1. Lu2Pt [Pnma]: r²SCAN interband contribution to ε_2 at 0.5 eV 73, interband contribution to ε_2 at 0.75 eV 41, interband contribution to ε_2 at 1 eV 24, interband contribution to ε_2 at 1.25 eV 16, interband contribution to ε_2 at 1.5 eV 14, interband contribution to ε_2 at 2 eV 18
2. tetragonal Pd4Ag3Sb [No. 139]: HSE06 calculated bandgap energy 0.00 eV
3. triclinic TeSe [No. 1]: r2SCAN+rVV10 stiffness coefficient c11 28.9 GPa, stiffness coefficient c12 10.0 GPa, stiffness coefficient c13 21.7 GPa, stiffness coefficient c22 26.6 GPa, stiffness coefficient c23 24.4 GPa, stiffness coefficient c33 76.8 GPa
4. monoclinic Bi2O2(C4O4) [No. 12]: r2SCAN+rVV10 energy above the hull (EAH) 274 meV/atom, cohesive energy per atom 5.32 eV/atom, crystal density 5.74 g/cc, ΔE_f with SOC -0.831 eV/atom